Computed values

Compound	Symmetry	Functional	Remark	Formation energy from the elements [eV atom⁻¹]
Sc2Ag2C	R-3m	vdW-DF-cx	doubtful: it includes the strain energy of another functional's geometry	-0.36
RuRhPt2Al4	P4mm	DFT-HSE06	-	-1.16
In4AlGaN4Sb2	P1	DFT-r2SCAN	-	-0.14
Sr2MgO2ClBr	I4mm	DFT-HSE06	doubtful: it includes the strain energy of another functional's geometry	-2.66